Computed values

Calculations on a (110) slab of niobium monoarsenide (NbAs) in I41md (t_film = 6.1 Å) with PBEsol yield a work function Φ of 3.89 eV.
When AlN (P63mc) is measured, the band gap is 6.2 eV (wurtzite, 300 K, direct). Calculations on wurtzite aluminium nitride in P63mc with HSE06@PBE yield a computed bandgap of 5.54 eV.
Calculations on a sheet of Bi3SbS2Te4 in Cm (1 layer) with rev-vdW-DF2 yield an enthalpy of formation of -0.21 eV/atom.
With HSE03, we obtain for a sheet of ZrSnS4 in P2/m (1 layer) a conduction band minimum below the vacuum level of 6.16 eV.
Calculations on the Zn2CuIrLu4(10-10) surface in R-3m (t_film = 6.9 Å) with r2SCAN yield a ⟨dNN⟩ of 2.806 Å, a distance between the top and bottom atomic planes of the slab of 5.822 Å and a closest atom–atom distance of 2.659 Å.
With PET-MAD-S 1.6 (machine-learned potential), we obtain for In3AlGaAsSb4 in Cm a V/N of 31.0 A^3/atom.
Calculations on the rhombohedral indium sesquioxide(0001) surface (t_film = 4.9 Å) with r2SCAN yield a ⟨dNN⟩ of 2.031 Å, a distance between the top and bottom atomic planes of the slab of 3.180 Å and a closest atom–atom distance of 1.998 Å.
Calculations on Sn2Cu12SiGe in Fmm2 with rSCAN yield a mean density of states in a window of roughly ±0.4 eV centred on EF of 0.247 states/eV per atom.
With PBE+U, we obtain for the Cu3AgO2(0001) surface in R-3m (t_film = 9.2 Å) (remark: doubtful: it includes the strain energy of another functional's geometry) a γ_surf of 0.25 J/m^2.
With LDA, we obtain for the Au2Pd(001) surface in Cmcm (t_film = 6.2 Å) (remark: doubtful) a mean density of states in a window of roughly ±0.2 eV centred on EF of 0.435 states/eV per atom.
With PBE, we obtain for TeSe5 in C2 a bulk modulus K of 12 GPa.
Calculations on N at the S position (N_S) (site 3 of 7) in cadmium(II) sulfide (CdS) in R3m (dopant: N, 14.3%) with rSCAN yield a total magnetization of the cell of 1 Bohr magnetons and a largest local spin magnetic moment μ_spin of 0.619 Bohr magnetons.
Calculations on Bi at the Hf position (Bi_Hf) in hafnium(IV) telluride (HfTe2) in P-3m1 (1 in every 9 substituted) with PBE+D3(BJ) yield a lattice parameter a of 3.964 Å, a cell parameter along the c axis of 6.507 Å, an average distance from the dopant site to its 6 nearest neighbors of 3.048 Å and a ΔV/V (per-atom volumes) of 3.365 %.
As measured, AlAs (F-43m) has an ionisation energy of 6 eV. Calculations on the zinc-blende aluminium arsenide(110) surface (t_film = 22.3 Å) with PBEsol+D3(BJ)-ATM yield an ionisation energy of 5.36 eV.
Calculations on the (10-10) surface of Fe2Ni in P-3m1 (10.5 Å film) with PBEsol (remark: doubtful: it includes the strain energy of another functional's geometry) yield a γ_surf of 2.51 J/m^2.
With PBEsol, we obtain for the (110) surface of ZrTiN2 in P4/mmm (6.6 Å film) a ⟨dNN⟩ of 2.135 Å, a distance between the top and bottom atomic planes of the slab of 4.581 Å and a closest atom–atom distance of 1.999 Å.
With r2SCAN, we obtain for Pd substituting for Ru in RuCo3GeSi3 in R3 (1 in 4) (remark: doubtful) a mean density of states in a window of roughly ±0.4 eV centred on EF of 0.399 states/eV per atom and a spin polarization ratio near the Fermi energy of -30.06 %.
With PBEsol, we obtain for Rb2SnBr3I3 in Fmm2 a theoretical density of 4.416 g/cm³, a ⟨dNN⟩ of 2.984 Å, a lattice parameter a of 10.88 Å, a b of 11.23 Å, a cell parameter along the c axis of 11.20 Å and a mean Rb–neighbor distance (12 nearest neighbors) of 3.927 Å.
When RuO2 (P42/mnm) is measured, the work function is 5 eV (approximate, electrode). Calculations on the (001) surface of RuO2 in P42/mnm (7.7 Å film) with PBE yield a work function Φ of 4.25 eV.
With r2SCAN, we obtain for Cl at the Se position (Cl_Se) (next to 1 Pt and 2 Zr) in a sheet of PtZrS2Se2 (dopant: Cl, 25%) (remark: doubtful) a work function Φ of 6.00 eV.
Measurements on Si (Fd-3m) find a bulk modulus of 99 GPa (experimental reference value). With WC, we obtain for c-elemental silicon a bulk modulus K of 91 GPa.
Calculations on TiIrBr6 in C2/c with rev-vdW-DF2 yield an enthalpy of formation of -1.00 eV/atom.
Calculations on a thin (11-20)-oriented layer of Si5C (film thickness ~7 Å, {110}-oriented with respect to the parent cubic axes, Sn in place of the outermost Si) with PBE+D3 yield a work function Φ of 4.19 eV.
In experiments on Pb (fcc, Fm-3m), the mean surface energy is 0.56 J/m². With PBEsol, we obtain for the hcp elemental lead(0001) surface (t_film = 11.7 Å) a γ_surf of 0.33 J/m^2.